Calculations on SiH(NMe2)3 adsorbed on fluorinated rutile SnO2(110), with 4.7 terminal F and 4.7 bridging F per nm² (coverage 0.78 per nm², intact) with r2SCAN+rVV10 (remark: the gap nearly closes, so it's sensitive to the cell and method; at best metastable, as a reacted form is lower in r2SCAN+rVV10) yield a shortest nonbonded distance from adsorbate H to surface F of 2.15 Å, a largest change in Si-N bond length on adsorption of 0.059 Å, a largest change in Si-H bond length on adsorption of -0.022 Å and a largest change in C-N bond length on adsorption of 0.011 Å.
With r2SCAN+rVV10, we obtain for RuCp2 adsorbed on fluorinated rutile GeO2(110), with 5.6 terminal F and 5.6 bridging F per nm² (molecular adsorption, coverage 0.93 nm⁻²) (remark: the gap nearly closes, so it's sensitive to the cell and method) a shortest nonbonded distance from adsorbate H to surface F of 2.41 Å and a largest change in Ru-C bond length on adsorption of 0.013 Å.